First-principles data

| crystal | symmetry | case | theory | e²Qq/h (¹⁴N) [MHz] | integrated spin magnetization in the atom's Voronoi volume [electrons] |
|---|---|---|---|---|---|
| wurtzite AlN | P6₃mc, #186 | magnesium–gallium complex (Mg_Al–Ga_Al), charge 0, spin 1/2, about Cs symmetry, nucleus: N with 4 Al at 1.89 to 1.90 Å, 2.9 Å from the atom with the most spin, mean of 2 alike | r²SCAN on HSE06 geometries | 0.33 | 0.057 |
| h-BN | - | vacancy–carbon complex (V_N–C_N), at the measured lattice, charge +1, spin 1/2, about Cs symmetry, nucleus: N with 3 B at 1.44 to 1.45 Å, 2.58 Å from the atom with the most spin | r²SCAN on HSE06 geometries | -0.26 | 0.029 |